Task: estimate the one-shot HSE06 on r²SCAN+rVV10 orbitals and geometries result for a freestanding (210)-oriented brookite (Pbca) TiO2 film 4 cation layers thick (indexed on a 9.2 × 5.4 × 5.1 Å cell, with 4 HF taken up on each face per 73 Å² cell) (remark: not checked against measurements; sensitive to the arrangement of H; one-shot gaps come out too wide in this compound; the k-mesh can miss a band edge).
Answer: electron affinity (from the bulk band edge, mean of both faces) 4.21 eV

Q: What does r²SCAN+rVV10 give for a substrate-free GeO2 film (tetragonal rutile, P42/mnm) with (101) orientation and 6 layers of cations (2×1 cell, with 1 × (O replaced by 2 Cl) on each face per 46 Å² cell) (remark: not checked against measurements; the k-mesh can miss a band edge)?
A: The electron affinity (from the bulk band edge, face with the higher vacuum level) is 5.87 eV and the electron affinity (from the bulk band edge, face with the lower vacuum level) is 5.82 eV.

Q: What does r²SCAN+rVV10 give for a free-standing HfO2 slab (parent phase: monoclinic P21/c, orientation: (-101), cation layers: 8) (with 4 H2O taken up on each face per 35 Å² cell) (remark: not checked against measurements; some molecules are loosely bound and turn easily; sensitive to the arrangement of H; the k-mesh can miss a band edge)?
A: The electron affinity (from the bulk band edge, mean of both faces) is 2.39 eV.

Task: estimate the r²SCAN+rVV10 result for a free-standing ZrO2 slab (parent phase: antipolar orthorhombic Pbca, orientation: (211), cation layers: 5) (indexed on a 10.1 × 5.3 × 5.1 Å cell, with 3 HF taken up on each face per 91 Å² cell) (remark: not checked against measurements; sensitive to the arrangement of H; the k-mesh can miss a band edge).
Answer: electron affinity (from the bulk band edge, mean of both faces) 2.83 eV

Task: estimate the r²SCAN+rVV10 result for a free-standing (01-11) film of 6 cation layers cut from hexagonal (P-3m1) La2O3 (indexed on a 3.9 × 3.9 × 6.1 Å cell, 2×1 cell, with 1 × (3 O replaced by 2 N) on each face per 55 Å² cell) (remark: not checked against measurements; the k-mesh can miss a band edge).
Answer: electron affinity (from the bulk band edge, mean of both faces) 0.22 eV

Task: estimate the one-shot HSE06 on r²SCAN+rVV10 orbitals and geometries result for a substrate-free TiO2 film (tetragonal rutile, P42/mnm) with (110) orientation and 6 layers of cations (2×1 cell, bare, doped with 2 Sm for Ti and 1 O vacancy per 38 Å² cell, dopants in the second cation layer) (remark: not checked against measurements; one-shot gaps come out too wide in this compound; the k-mesh can miss a band edge; 4f levels left out).
Answer: electron affinity (face near the dopants) 4.64 eV, electron affinity (far face) 4.36 eV and calculated band gap (counting any surface states) 4.0 eV

Task: estimate the one-shot HSE06 on r²SCAN+rVV10 orbitals and geometries result for a substrate-free TiO2 film (tetragonal rutile, P42/mnm) with (110) orientation and 6 layers of cations (2×1 cell, bare, doped with 2 Sc for Ti and 1 O vacancy per 38 Å² cell, dopants in the second cation layer) (remark: not checked against measurements; one-shot gaps come out too wide in this compound; the k-mesh can miss a band edge).
Answer: electron affinity (face near the dopants) 3.88 eV, electron affinity (far face) 4.38 eV and calculated band gap (counting any surface states) 3.9 eV